First-principles data

Formula	Symmetry	Case	Method	Result
monoclinic Ni$_{4}$TeS$_{3}$	Pm	-0.75% axial strain in the [100] direction	r2SCAN+rVV10+SOC	DOS within ~0.2 eV of E$_{F}$ 0.693 states/eV per atom
cubic Mg-Y-Pd-Ag compound MgYPdAg	F$\bar{4}$3m	-	OFR2	DOS within ~0.2 eV of E$_{F}$ 0.633 states/eV per atom; average Fermi velocity 6.045 10⁵ m/s
NbTiPd2Cu2Al2	P-4m2	-	HSE06	DOS within ~0.2 eV of E$_{F}$ 0.222 states/eV per atom
tetragonal Pt-Cu compound PtCu	P4/mmm	-	PBEsol	DOS within ~0.2 eV of E$_{F}$ 1.026 states/eV per atom; average Fermi velocity 3.724 10⁵ m/s; free-carrier plasma energy averaged over all directions 6.761 eV; free-carrier plasma energy in the ab plane 6.965 eV; ω$_{p}$ ∥ c 6.335 eV; direction-averaged ρλ 6.581 10⁻¹⁶ Ω m²